Calculated properties

Ge(111), with one H on each top Ge atom, surface Ge atom (bonded to 4 Ge; 0.8 Å below the surface's top heavy atom; one of 9 alike) by r2SCAN on r2SCAN+rVV10 geometries → initial-state Bader charge of Ge (no core hole) 0.00 e, Ge Bader charge (core-hole state, incl. hole charge) -0.36 e